According to r2SCAN+rVV10, one Ga adatom on free-standing monolayer 1H-MoS2 with a 21.8° pentagon-heptagon tilt boundary containing S-S bonds (at the site where it adsorbs) (remark: the spin state depends on the k-mesh) has a Hirshfeld moment of Ga of 0.00 μB and a net spin moment of 3 μB.